Calculated properties

Calculations on a stack of HfO2/nitrided SiO2 on Si(001) (interface 2, the first interface of SiO2 with HfO2) with hybrid DFT (HSE06) (remark: one small model of the interface; this method missed its lab check) yield a valence band offset, VBM of amorphous SiO$_{2}$ minus VBM of amorphous HfO$_{2}$ of -0.31 eV and a CBO, CBM of a-HfO$_{2}$ minus CBM of a-SiO$_{2}$ of -1.60 eV.